Calculated properties

formula; space group; experiment; method; formation enthalpy [eV per atom]
CsCl-type thallium monoiodide; Pm-3m, no. 221; TlI (Cmcm): formation enthalpy -123.8 kJ/mol (298 K); r2SCAN, corrected for spin-orbit coupling; -0.65